First-principles data

Formula & Space group & Case & expt. & Method & Remark & Result \\
\hline
Ti$_3$C$_2$As & P6$_3$/mmc & - & - & GGA-PBEsol & - & lowest zone-centre optic mode frequency (negative when imaginary) 98.48 1/cm; phonon-limited basal-plane resistivity at 300 K 43.41 uOhm cm; c-axis electron-phonon resistivity at 300 K 31.66 uOhm cm; electron-phonon coupling strength λ 0.675; electronic mean free path ℓ at 300 K 3.486 nm \\
MnCd$_3$Se$_4$ & P$\bar{4}$2m & - & - & r2SCAN meta-GGA & - & formation energy per atom -0.80 eV atom⁻¹ \\
CuSCO$_3$F$_3$ & R$\bar{3}$ & - & - & HSE06+D3(BJ) & - & formation energy per atom -1.29 eV atom⁻¹ \\
FrCsTiCl$_6$ & F$\bar{4}$3m & - & - & r2SCAN meta-GGA & - & calculated bandgap energy 2.58 eV \\
C$_2$INO & P$\bar{1}$ & 2 GPa & - & r2SCAN0 & - & calculated minimum direct band gap 3.650 eV \\
Ti$_2$Al$_3$ & C2/m & - & - & r2SCAN meta-GGA & - & electron-phonon coupling strength λ 0.646; electronic mean free path ℓ at 300 K 3.252 nm \\
Ru3ZnSiGe & I4/mmm, no. 139 & - & - & vdW-DF-cx & doubtful: it includes the strain energy of another functional's geometry & formation energy per atom -0.30 eV atom⁻¹ \\
TaVB$_4$ & P6/mmm & - & - & rVV10 & - & average DOS within approximately ±0.2 eV of the Fermi level 0.423 states/eV per atom \\
ordered Ga$_{0.6}$Al$_{0.4}$As$_{0.8}$Sb$_{0.2}$ & R3m & - & - & r2SCAN meta-GGA & doubtful & conduction-band effective mass 0.07 m₀ \\
C54 titanium disilicide & Fddd & (010) biaxial strain, ε = -1% & unstrained TiSi2 (orthorhombic, Fddd): resistivity 16.9 μΩ cm & GGA-PBEsol & - & resistivity ρ at 300 K 10.2 uOhm cm \\
ScCuO$_2$ & C2/m & - & ScCuO2 (phase not stated): band gap 3.5 eV & PBEsol0 & - & calculated bandgap energy 4.33 eV \\
WHfS$_4$ & P$\bar{6}$m2 & - & - & HSE06+D3(BJ) & - & cell volume per atom 18.7 Å^3/atom \\